Calculations on hydrogen in an interstitial position in nickel beryllium silicide Ni3BeSi2 [P-3m1] with DFT-PBEsol yield a binding energy of one added H atom of -1.17 eV, a volume that one added H atom takes up of 3.6 Å³ and a change of the cell's net moment with one H atom added of 0.00 μB.
Calculations on an AlCsGeO4(100) slab [Pna21] with DFT-r2SCAN yield an ionization energy of 5.69 eV.
Calculations on hydrogen in an interstitial position in SiB2CP2 [Cmc21] with the study of a defect (r2SCAN, against HSE06's band edges) yield a defect's formation energy in mid-gap, under the growth that favours it of 2.56 eV.
With DFT-r2SCAN, we obtain for an intermetallic Ta5Zn(110) slab [Cmmm] an adsorption energy of whole H2O in r2SCAN of -1.19 eV.
With a constant relaxation time in r2SCAN with spin-orbit coupling, we obtain for Rb13Ag2P5 [P63/mmc] (temperature: 300, doping: 20) a Seebeck coefficient with 10²⁰ electrons per cm³ at 300 K from the bands alone of -26 μV/K and a Seebeck coefficient with 10²⁰ holes per cm³ at 300 K from the bands alone of 258 μV/K.
With band alignment in G0W0 (on r2SCAN's bands), we obtain for the (110) surface of chalcopyrite LiGaTe2 [I-42d] (against: water) (remark: about 0.3 eV less on a face of like energy) an ionisation energy by G0W0 of 6.51 eV, an electron affinity by G0W0 of 3.56 eV and a margin for making oxygen at pH 7 by G0W0 of 1.26 eV.
Calculations on the copper rhenium oxide CuReO4 [Cmcm] with DFT-HSE06 yield a calculated least direct gap of 1.87 eV and a calculated band gap with spin-orbit coupling of 1.78 eV.
Calculations on Zr5Pb3O [P63/mcm] with DFT-r2SCAN yield a shear modulus of 49 GPa and a Young's modulus of 129 GPa.
Calculations on NbV7F16 [Immm] with r2SCAN+U yield a shear modulus of 18 GPa and a Young's modulus of 52 GPa.
With DFT-r2SCAN, we obtain for an intermetallic Zr3Ni(301) slab [Pnma] (NM calculation) a surface energy of 1.81 J/m2.
Calculations on MgIn10Se10S6 [P2/m] with r2SCAN+rVV10 yield a net magnetic moment of 0.00 μB/atom.
With r2SCAN+rVV10, we obtain for Ga7Al7O18 [R32] a calculated band gap of 2.18 eV.
Calculations on a (11-21)-oriented surface of actinium oxide Ac3O4 [P-31m] with DFT-r2SCAN yield a surface energy of 0.82 J/m2.
Calculations on intermetallic PrTh3Al8 [Pmmn] with DFT-r2SCAN yield a shear modulus of 55 GPa and a Young's modulus of 136 GPa.
Calculations on the iridium silicide IrSi64 [R-3m] with DFT-r2SCAN yield a density of 2.54 g/cm³, an energy above competing phases of 58 meV/atom, a cohesive energy of 4.67 eV/atom and a states at Fermi level of 0.14 per eV per atom.
Calculations on a (01-15)-oriented surface of gadolinium thorium uranium oxide Gd2Th2UO10 [R-3m] with DFT-r2SCAN yield a surface energy of 0.90 J/m2.
With r2SCAN+rVV10, we obtain for Sc2YBa3Li3O9 [C2221] a net magnetic moment of 0.00 μB/atom.
Calculations on CaZn(NH2)2F2 [Cmcm] with DFT-HSE06 yield a calculated band gap of 5.04 eV.
Calculations on ZnGeI4 [Cmcm] with DFT-HSE06 yield a calculated least direct gap of 2.55 eV and a calculated band gap with spin-orbit coupling of 2.35 eV.
With DFT-r2SCAN, we obtain for an intermetallic RuIr2Sn7(110) slab [I4/mmm] a work function of 4.26 eV.
With DFT-r2SCAN, we obtain for a Th2Zn6Lu2O6S7(100) slab [Amm2] a surface energy of 0.83 J/m2.
With DFT-r2SCAN, we obtain for intermetallic Rh15Pt9Sn4 [C2/m] a density of 14.90 g/cm³, a cohesive energy of 5.38 eV/atom and a states at Fermi level of 1.011 per eV per atom.
With DFT-HSE06, we obtain for Sr8GeSi7P16 [I-4] a calculated band gap of 1.86 eV.
Calculations on a Ba23ZnSb8B8O24(10-11) slab [P3m1] with DFT-r2SCAN (remark: may be polar) yield a surface energy of 0.65 J/m2.